Calculated properties

[rev-vdW-DF2//r2SCAN+rVV10] α-cristobalite SiO2(101) with 4.9 single silanols per nm², reaction O-TaCl3(OH)* + H2O → O-TaCl2(OH)2* + HCl (co-reactant's ligand exchange; following O-H* + TaCl5 → O-TaCl4* + HCl and then O-TaCl4* + H2O → O-TaCl3(OH)* + HCl; the grafted Ta is bonded to one O and one OH of the surface), 1.63 nm² cell (remark: r2SCAN+rVV10 missed its lab check on barriers; no saddle was found): reaction barrier with respect to the adsorbed initial state = 1.08 eV, overall ΔE‡ including the desorption step (greatest rise from any state to any that follows it) = 1.08 eV